## Sc₃In on top of ZnO(0001̄)
DFT (r2SCAN) results
interface energy per unit area: -7.76 J/m2